Calculated properties

compound, space group, system, theory, remark, result
Co2Ge3, C2/c, "(010) surface, 9.9 Å film", DFT-PBEsol, -, electronic density of states near the Fermi level (within about 0.2 eV) 0.451 states/eV per atom
Sc6In2O(111) surface, Fm-3m, 10.3 Å film, DFT-r2SCAN, -, work function 3.9 eV
Pt5TlP, P4/mmm, -, DFT-HSE06, -, electronic density of states near the Fermi level (within about 0.4 eV) 0.167 states/eV per atom
Ga4Al2P3As3, P-4m2, "Ga-site Sn (site 1 of 2), 1 in 16", DFT (LDA), doubtful: it includes the strain energy of another functional's geometry, substitution energy 1.5 eV
TiNbZn6, P4/mmm, -, r2SCAN+rVV10, -, electronic density of states near the Fermi level (within about 0.4 eV) 0.513 states/eV per atom
TaVPt2, C2/m, -, DFT-HSE06, -, mean atomic volume 15 Å3/atom
Zr2Ni12Si7, P-3, "Si-site Cu (6-fold site), 1 in 14", DFT-r2SCAN, -, lattice constant a 9.171 Å; unit-cell parameter c 3.533 Å; avg. dopant–NN distance (6 neighbors) 2.372 Å; change in average atomic volume 0.269 %
TaNbMo6, P4/mmm, "neutral antisite Ta on the Nb sublattice, 32-atom cell", DFT-HSE06, -, electronic density of states near the Fermi level (within about 0.4 eV) 0.406 states/eV per atom
La2PdGa(110) surface, P4/mmm, 5.1 Å film, DFT (LDA), doubtful: it includes the strain energy of another functional's geometry, specific surface energy 0.9 J/m2
Zr2V3Al, R-3m, "Al-site Si, 1 in 4", PET-MAD-S 1.6 (machine-learned potential), -, substitution energy -1.3 eV
Zr2Ru3NiGe3, Amm2, -, WC, doubtful: it includes the strain energy of another functional's geometry, E_f -0.5 eV per atom
Pb3O4, Pbam, "Pb-site As (site 1 of 2), 1 in 12", MACE-MPA-0 (machine-learned potential), -, substitution energy -0.6 eV